First-principles data

crystal & symmetry & case & method & remark & result \\
\hline
Cr1 Cu1 Nb2 & Fm-3m, no. 225 & - & vdW-DF-C09 & - & D(E) averaged from about 0.2 eV below to about 0.2 eV above E_F 0.856 states/eV per atom \\
Au4 Pd1 Sn1 & C2/m, no. 12 & (010) plane strained biaxially by +1.5% & DFT-LDA & - & volume per atom 17 Å³/atom \\
Bi1 Hf2 Na1 O6 & Imm2, no. 44 & -1% [001] uniaxial strain & GW (G₀W₀@r²SCAN) & - & computed minimum direct band gap 4.626 eV \\
Cu1 Li1 P2 & C2/m, no. 12 & - & r²SCAN-L & doubtful: the gap is so narrow that the bands may be inverted & electron effective mass 0.30 m_e \\
Ca1 Cl1 O6 Rh1 & P312, no. 149 & - & GGA-PBEsol & - & c13 47.30 GPa; c33 128.7 GPa; c44 45.42 GPa; Poisson's ratio (Hill) 0.270; v_L (polycrystal) 6.495 km/s; polycrystalline transverse sound velocity 3.646 km/s \\
aluminum monotelluride & C2/m, no. 12 & - & PET-MAD-S 1.6+D3(BJ) (machine-learned potential) & - & volume per atom 31 Å³/atom \\
half-Heusler TiIrAs & - & under an applied pressure of 2 GPa & HISS & - & computed minimum direct band gap 2.085 eV \\
LaIrPt & P-6m2 & - & BLYP & - & volume per atom 24 Å³/atom \\
Ba3 Ge1 O1 & Pm-3m, no. 221 & - & vdW-DF3-opt1 & - & maximum phonon frequency at Γ (simulation cell) 321.2 cm⁻¹ \\
Al1 La2 Rh2 Si1 & P4mm, no. 99 & in the unit cell of La2Co2AlSi & r²SCAN & - & D(E) averaged from about 0.2 eV below to about 0.2 eV above E_F 0.426 states/eV per atom \\
Rb2VF4 & I4/mmm & -1% biaxial strain in the (001) plane & r²SCAN & - & maximum phonon frequency at Γ (simulation cell) 531.8 cm⁻¹; largest local spin magnetic moment μ_spin 2.394 Bohr magnetons; E_strain 1.358 meV atom⁻¹; mean in-plane normal stress in the tension-positive convention -1.313 GPa \\
Br2 Cs3 N6 Rb1 & P4, no. 75 & - & SCAN+rVV10 & doubtful & harmonic average of the effective mass of holes over crystal directions 2.967 m_e \\
As2 Cu2 Sr1 Zn1 & P-3m1, no. 164 & - & r²SCAN+SOC & - & heat of formation -0.5 eV per atom \\
O1 Rb1 & Cmce, no. 64 & - & r²SCAN & - & average ε_∞ 2.604; directionally averaged long-wavelength refractive index 1.614 \\
Pt2PdAl & Fmmm & - & LAK & doubtful: it includes the strain energy of another functional's geometry & heat of formation -0.6 eV per atom \\
In2 Mg1 O6 Sn1 & R3, no. 146 & - & WC & - & computed minimum direct band gap 1.884 eV \\
SrGa2Bi & P4/mmm & on the lattice of SrSn2Bi & PET-MAD-S 1.6 (machine-learned potential) & - & lowest optical phonon frequency at Γ (imaginary shown as negative) -63.34 cm⁻¹ \\
Cs1 F3 Li2 & I4/mmm, no. 139 & - & DFT-LDA & - & heat of formation -3.0 eV per atom \\
Ca5 Mg1 & P4/mmm, no. 123 & - & GGA-PBEsol & without LO-TO splitting & ω_max(Γ) 196 cm⁻¹ \\
Bi1 O4 Y1 & P2/c, no. 13 & - & HSE & doubtful: this method may have relaxed the cell to another structure than the given one & computed band gap E_g 2.5 eV \\
Bi1 P1 Sb2 Se4 Te2 & Cm, no. 8 & - & SCAN+rVV10 & - & electron effective mass 0.21 m_e \\
C2 Cr1 Mo1 Ta1 V1 & P4mm, no. 99 & +2% [110] uniaxial strain & PET-OMat-S (machine-learned potential) & without LO-TO splitting & ω_max(Γ) 661 cm⁻¹ \\
Mg1 Pt6 Ta1 & Cmmm, no. 65 & - & GGA-PBEsol & - & heat of formation -0.6 eV per atom \\
Au2 In1 O4 & I41/a, no. 88 & - & SevenNet-0 (machine-learned potential) & without LO-TO splitting & ω_max(Γ) 525 cm⁻¹ \\
Al1 Ga2 N4 Sc1 & P3m1, no. 156 & (0001) plane strained biaxially by -3% & GGA-PBEsol & - & volume per atom 11 Å³/atom \\
CrAu3 & Pm-3m & - & MACE-MPA-0 (machine-learned potential) & - & maximum phonon frequency at Γ (simulation cell) 169.9 cm⁻¹ \\
In5 P4 Sb1 & Imm2, no. 44 & - & BLYP & - & heat of formation -0.3 eV per atom \\
Cu1 La1 Ni1 P2 & I-4m2, no. 119 & - & HSE & doubtful: it relaxed to a cell whose proportions differ from the given one's by over 8% & D(E) averaged from about 0.2 eV below to about 0.2 eV above E_F 0.166 states/eV per atom \\
Al3 Ga1 N4 & R-3m, no. 166 & +1.5% [1-100] uniaxial strain & r²SCAN & without LO-TO splitting & ω_max(Γ) 829 cm⁻¹ \\
S2 Sn1 Zn1 & R3m, no. 160 & (0001) plane strained biaxially by +1.5% & HSE & - & computed minimum direct band gap 1.641 eV \\
Ag1 Ti3 & P63/mmc, no. 194 & - & r²SCAN & doubtful: the cell and its end members may not have kept one structure & mixing energy relative to Ti and Ag in the P63/mmc structure 130.4 meV atom⁻¹ \\
Bi1 Ge2 Nb1 O6 & R3, no. 146 & - & rVV10 & - & computed band gap E_g 2.1 eV \\